According to r2SCAN+rVV10, Cs2SrCd2S4 (C2/m) has a mean Bader basin volume V_Bader of Cs of 37.7 Å3, a mean Bader basin volume V_Bader of Sr of 18.6 Å3, a mean Bader basin volume V_Bader of Cd of 19.6 Å3 and a mean Bader basin volume V_Bader of S of 33.5 Å3.

According to r²SCAN, BaZrGe2O7 (No. 5) has a mean Bader basin volume V_Bader of Ba of 23.3 Å3, a mean Bader basin volume V_Bader of Zr of 10.5 Å3, a mean Bader basin volume V_Bader of Ge of 8.1 Å3 and a mean Bader basin volume V_Bader of O of 15.7 Å3.

According to r²SCAN, CuIrS2 (P2/m) has a mean Bader basin volume V_Bader of Cu of 14.8 Å3, a mean Bader basin volume V_Bader of Ir of 15.5 Å3 and a mean Bader basin volume V_Bader of S of 18.4 Å3.

According to r2SCAN+rVV10, TaTeSe (No. 11) has a mean Bader basin volume V_Bader of Ta of 14.6 Å3, a mean Bader basin volume V_Bader of Te of 32.6 Å3 and a mean Bader basin volume V_Bader of Se of 27.9 Å3.